- C8H12N2O4S2Zn (P21, #4): r²SCAN+rVV10 electron DOS effective mass 9.1 m_e, effective density of states in the conduction band at 300 K 6.8e+20 cm^-3, splitting between the lowest and second-lowest conduction bands 0.00 eV, m_h 5.3 m_e, valence-band density-of-states effective mass 12 m_e, 300 K effective density of valence-band states N_V 1e+21 cm^-3
- KIBr4 (I4/mcm): r²SCAN+rVV10 electron DOS effective mass 1.8 m_e, effective density of states in the conduction band at 300 K 6.3e+19 cm^-3, splitting between the lowest and second-lowest conduction bands 0.00 eV, m_h 8.5 m_e, valence-band density-of-states effective mass 17 m_e, 300 K effective density of valence-band states N_V 1.8e+21 cm^-3
- YAg2F5 (Pnma): r²SCAN electron DOS effective mass 0.51 m_e, effective density of states in the conduction band at 300 K 9.2e+18 cm^-3, splitting between the lowest and second-lowest conduction bands 1.46 eV, m_h 7.2 m_e, valence-band density-of-states effective mass 14 m_e, 300 K effective density of valence-band states N_V 1.2e+21 cm^-3
- Hf3Ni3As4 (I-43d, #220): r²SCAN electron DOS effective mass 1.0 m_e, effective density of states in the conduction band at 300 K 2.5e+19 cm^-3, splitting between the lowest and second-lowest conduction bands 0.00 eV, m_h 2.4 m_e, valence-band density-of-states effective mass 11 m_e, 300 K effective density of valence-band states N_V 8.6e+20 cm^-3
- KLiPaSe3 (Cmcm): r²SCAN+rVV10 electron DOS effective mass 9.5 m_e, effective density of states in the conduction band at 300 K 7.3e+20 cm^-3, E(next same-spin CB) − E(lowest CB) 0.00 eV, valence-band density-of-states effective mass 27 m_e, 300 K effective density of valence-band states N_V 3.6e+21 cm^-3, splitting between the top valence band and the next same-spin band 0.00 eV
- Cs2Cr2O7 (C2/c, #15): r²SCAN electron DOS effective mass 16 m_e, effective density of states in the conduction band at 300 K 1.6e+21 cm^-3, splitting between the lowest and second-lowest conduction bands 0.00 eV, m_h 39 m_e, valence-band density-of-states effective mass 24 m_e, 300 K effective density of valence-band states N_V 2.9e+21 cm^-3
- Na3CeCl7 (Cm): r²SCAN+rVV10 electron DOS effective mass 47 m_e, effective density of states in the conduction band at 300 K 8.1e+21 cm^-3, splitting between the lowest and second-lowest conduction bands 0.03 eV, m_h 3.5 m_e, valence-band density-of-states effective mass 4.1 m_e, 300 K effective density of valence-band states N_V 2.1e+20 cm^-3
- Bi12SnO20 (I23, #197): r²SCAN electron DOS effective mass 1.5 m_e, effective density of states in the conduction band at 300 K 4.6e+19 cm^-3, splitting between the lowest and second-lowest conduction bands 0.00 eV, m_h 1.4 m_e, valence-band density-of-states effective mass 2.5 m_e, 300 K effective density of valence-band states N_V 1e+20 cm^-3
- Pr3Sb5O12 (I-43m, #217): r²SCAN electron DOS effective mass 14 m_e, effective density of states in the conduction band at 300 K 1.3e+21 cm^-3, splitting between the lowest and second-lowest conduction bands 0.00 eV, m_h 6.0 m_e, valence-band density-of-states effective mass 11 m_e, 300 K effective density of valence-band states N_V 9.3e+20 cm^-3
- NH4ZnBP2O8 (P-1): r²SCAN electron DOS effective mass 0.57 m_e, effective density of states in the conduction band at 300 K 1.1e+19 cm^-3, splitting between the lowest and second-lowest conduction bands 2.10 eV, m_h 13 m_e, valence-band density-of-states effective mass 9.5 m_e, 300 K effective density of valence-band states N_V 7.4e+20 cm^-3
- scheelite-type thorium germanate: r²SCAN electron DOS effective mass 0.71 m_e, effective density of states in the conduction band at 300 K 1.5e+19 cm^-3, splitting between the lowest and second-lowest conduction bands 0.75 eV, m_h 3.2 m_e, valence-band density-of-states effective mass 9.2 m_e, 300 K effective density of valence-band states N_V 7e+20 cm^-3
- C12H12BiI3N2 (P-1, #2): r²SCAN+rVV10 electron DOS effective mass 1.7 m_e, effective density of states in the conduction band at 300 K 5.4e+19 cm^-3, splitting between the lowest and second-lowest conduction bands 0.07 eV, m_h 2.8 m_e, valence-band density-of-states effective mass 3.5 m_e, 300 K effective density of valence-band states N_V 1.7e+20 cm^-3
- Hg3OCl4 (P213, #198): r²SCAN electron DOS effective mass 0.34 m_e, effective density of states in the conduction band at 300 K 5e+18 cm^-3, splitting between the lowest and second-lowest conduction bands 1.53 eV, m_h 3.5 m_e, valence-band density-of-states effective mass 10 m_e, 300 K effective density of valence-band states N_V 8.2e+20 cm^-3
- Ag3AlSe3 (P21/c): r²SCAN+rVV10 electron DOS effective mass 0.29 m_e, effective density of states in the conduction band at 300 K 3.9e+18 cm^-3, splitting between the lowest and second-lowest conduction bands 0.68 eV, m_h 0.66 m_e, valence-band density-of-states effective mass 1.1 m_e, 300 K effective density of valence-band states N_V 2.7e+19 cm^-3
- CaAl2SiO6 (P21/c, #14): r²SCAN electron DOS effective mass 0.46 m_e, effective density of states in the conduction band at 300 K 7.8e+18 cm^-3, splitting between the lowest and second-lowest conduction bands 1.56 eV, m_h 4.0 m_e, valence-band density-of-states effective mass 5.3 m_e, 300 K effective density of valence-band states N_V 3.1e+20 cm^-3
- RbBe2ScCl8 (R-3): r²SCAN+rVV10 electron DOS effective mass 14 m_e, effective density of states in the conduction band at 300 K 1.4e+21 cm^-3, splitting between the lowest and second-lowest conduction bands 0.00 eV, m_h 5.9 m_e, valence-band density-of-states effective mass 9.9 m_e, 300 K effective density of valence-band states N_V 7.8e+20 cm^-3
- BaAg2MgF6 (P21/c, #14): r²SCAN electron DOS effective mass 0.52 m_e, effective density of states in the conduction band at 300 K 9.5e+18 cm^-3, splitting between the lowest and second-lowest conduction bands 1.92 eV, m_h 9.1 m_e, valence-band density-of-states effective mass 12 m_e, 300 K effective density of valence-band states N_V 1e+21 cm^-3
- BaAcAsTe (R3m, #160): r²SCAN+rVV10 electron DOS effective mass 0.94 m_e, effective density of states in the conduction band at 300 K 2.3e+19 cm^-3, splitting between the lowest and second-lowest conduction bands 2.50 eV, m_h 0.68 m_e, valence-band density-of-states effective mass 1.1 m_e, 300 K effective density of valence-band states N_V 3e+19 cm^-3
- SrCaSi (P4/nmm, #129): r²SCAN electron DOS effective mass 0.58 m_e, effective density of states in the conduction band at 300 K 1.1e+19 cm^-3, splitting between the lowest and second-lowest conduction bands 1.07 eV, m_h 1.7 m_e, valence-band density-of-states effective mass 4.6 m_e, 300 K effective density of valence-band states N_V 2.4e+20 cm^-3
- Rb2CeCuCl8 (P-1): r²SCAN+rVV10 electron DOS effective mass 32 m_e, effective density of states in the conduction band at 300 K 4.6e+21 cm^-3, E(next same-spin CB) − E(lowest CB) 0.01 eV, m_h 17 m_e, valence-band density-of-states effective mass 11 m_e, 300 K effective density of valence-band states N_V 9.2e+20 cm^-3
- lanthanum dioxycarbonate (La2O2(CO3)) (Cmcm, #63): r²SCAN electron DOS effective mass 2.5 m_e, effective density of states in the conduction band at 300 K 1e+20 cm^-3, splitting between the lowest and second-lowest conduction bands 0.00 eV, m_h 1.9 m_e, valence-band density-of-states effective mass 3.1 m_e, 300 K effective density of valence-band states N_V 1.3e+20 cm^-3
- Na2In2GeS6 (Cc, #9): r²SCAN+rVV10 electron DOS effective mass 0.52 m_e, effective density of states in the conduction band at 300 K 9.3e+18 cm^-3, splitting between the lowest and second-lowest conduction bands 0.09 eV, m_h 1.7 m_e, valence-band density-of-states effective mass 4.2 m_e, 300 K effective density of valence-band states N_V 2.1e+20 cm^-3
- KInAs2O7 (P-1, #2): r²SCAN electron DOS effective mass 0.45 m_e, effective density of states in the conduction band at 300 K 7.6e+18 cm^-3, splitting between the lowest and second-lowest conduction bands 1.47 eV, m_h 26 m_e, valence-band density-of-states effective mass 13 m_e, 300 K effective density of valence-band states N_V 1.2e+21 cm^-3
- SrSn2Se3 (P-3m1, #164): r²SCAN+rVV10 electron DOS effective mass 0.22 m_e, effective density of states in the conduction band at 300 K 2.6e+18 cm^-3, splitting between the lowest and second-lowest conduction bands 1.05 eV, m_h 0.24 m_e, valence-band density-of-states effective mass 0.22 m_e, 300 K effective density of valence-band states N_V 2.6e+18 cm^-3
- Ca4BiAsO (I4mm, #107): r²SCAN electron DOS effective mass 0.37 m_e, effective density of states in the conduction band at 300 K 5.6e+18 cm^-3, splitting between the lowest and second-lowest conduction bands 0.33 eV, m_h 0.42 m_e, valence-band density-of-states effective mass 1.0 m_e, 300 K effective density of valence-band states N_V 2.6e+19 cm^-3
- Ba4As2O (Cmce, #64): r²SCAN+rVV10 electron DOS effective mass 0.42 m_e, effective density of states in the conduction band at 300 K 6.8e+18 cm^-3, splitting between the lowest and second-lowest conduction bands 0.45 eV, m_h 0.62 m_e, valence-band density-of-states effective mass 0.78 m_e, 300 K effective density of valence-band states N_V 1.7e+19 cm^-3
- BCTSe (BaCu2SnSe4) (Ama2, #40): r²SCAN+rVV10 electron DOS effective mass 0.20 m_e, effective density of states in the conduction band at 300 K 2.2e+18 cm^-3, splitting between the lowest and second-lowest conduction bands 0.62 eV, m_h 1.5 m_e, valence-band density-of-states effective mass 2.8 m_e, 300 K effective density of valence-band states N_V 1.2e+20 cm^-3
- BaCa2GeBr8 (P2/m): r²SCAN+rVV10 electron DOS effective mass 2.3 m_e, effective density of states in the conduction band at 300 K 8.7e+19 cm^-3, splitting between the lowest and second-lowest conduction bands 0.24 eV, m_h 1.4 m_e, valence-band density-of-states effective mass 1.6 m_e, 300 K effective density of valence-band states N_V 5e+19 cm^-3
- Cs6BaF8 (Fm-3m, #225): r²SCAN electron DOS effective mass 0.58 m_e, effective density of states in the conduction band at 300 K 1.1e+19 cm^-3, splitting between the lowest and second-lowest conduction bands 0.79 eV, m_h 2.5 m_e, valence-band density-of-states effective mass 11 m_e, 300 K effective density of valence-band states N_V 8.9e+20 cm^-3
- K2Zn2MnS4 (C2/m, #12): r²SCAN electron DOS effective mass 2.4 m_e, effective density of states in the conduction band at 300 K 9.6e+19 cm^-3, E(next same-spin CB) − E(lowest CB) 0.10 eV, m_h 1.1 m_e, valence-band density-of-states effective mass 3.9 m_e, 300 K effective density of valence-band states N_V 1.9e+20 cm^-3
- CsPrTiS4 (P21/m): r²SCAN+rVV10 electron DOS effective mass 3.2 m_e, effective density of states in the conduction band at 300 K 1.4e+20 cm^-3, splitting between the lowest and second-lowest conduction bands 0.06 eV, m_h 1.3 m_e, valence-band density-of-states effective mass 2.9 m_e, 300 K effective density of valence-band states N_V 1.3e+20 cm^-3
- LiCaUS4 (Imma, #74): r²SCAN+rVV10 electron DOS effective mass 12 m_e, effective density of states in the conduction band at 300 K 1.1e+21 cm^-3, E(next same-spin CB) − E(lowest CB) 0.00 eV, valence-band density-of-states effective mass 34 m_e, 300 K effective density of valence-band states N_V 4.9e+21 cm^-3, splitting between the top valence band and the next same-spin band 0.00 eV